Simulation summary

PtBaS (space group P63/mmc) | DFT (r2SCAN) | density: 8.50 g/cm³ | cohesive energy: 4.86 eV/atom | states at Fermi level: 0.09 per eV per atom
MoCrO3F3 (space group R3) | r2SCAN+U | density: 4.09 g/cm³
SnCaSr2Se4 (space group Cmmm) | DFT (r2SCAN) | volume: 29.1 Å³ per atom
HgCs2F4 (space group I4/mmm) | hybrid DFT (HSE06) | net moment: 0.00 μB per atom
Zr4I5Br3 (space group Pm) | HSEsol | energy of formation: -1.24 eV per atom
CsB2F7 (space group P-1) | DFT (PBEsol) | calculated least direct gap: 8.00 eV
SnGaCsTe4 (space group C2) | r2SCAN+rVV10 | calculated band gap: 0.95 eV
Ni2LaH7 (space group Amm2) | PET-MAD, harmonic (on a structure that the potential relaxed and DFT didn't) | lowest optical phonon at Γ (negative if imaginary) by a learned potential: 105 cm⁻¹ | highest phonon at Γ without the LO shift by a learned potential: 1520 cm⁻¹ | lowest phonon among the waves that double the cell (negative if imaginary) by a learned potential: 50 cm⁻¹ | most imaginary phonon (negative, or 0 if there is none) by a learned potential: 0 cm⁻¹ | top of the phonon spectrum by a learned potential: 1520 cm⁻¹ | mean phonon frequency by a learned potential: 765 cm⁻¹